Simulation summary

We ran r2SCAN meta-GGA on Sr4PBiO in I4mm (remark: doubtful) and found that its harmonic mean of the directional hole effective masses is 0.361 m₀.

We ran WC on Ag2SeI4 in I4/m (remark: doubtful) and found that its harmonic mean of the directional hole effective masses is 1.567 m₀.

We ran GGA-PBEsol on Ba4Zr3O10 in I4/mmm (remark: doubtful) and found that its harmonic mean of the directional hole effective masses is 1.442 m₀.

We ran LMBJ on SrZn2O3 in Immm and found that its harmonic mean of the directional hole effective masses is 1.308 m₀.

When ordered Mg0.2Cd0.4Zn0.4S in Imm2 is calculated with mBJ, the harmonic mean of the directional hole effective masses is 0.794 m₀.

When LaLuCu2O2S2 in P4mm is calculated with r2SCAN meta-GGA, the harmonic mean of the directional hole effective masses is 0.879 m₀.

When BaLaNO in R3m is calculated with SCAN+rVV10, the harmonic mean of the directional hole effective masses is 1.111 m₀.

When PdO2 in P6_3mc is calculated with rev-vdW-DF2 (remark: doubtful: two programs disagree under rev-vdW-DF2), the harmonic mean of the directional hole effective masses is 4.040 m₀.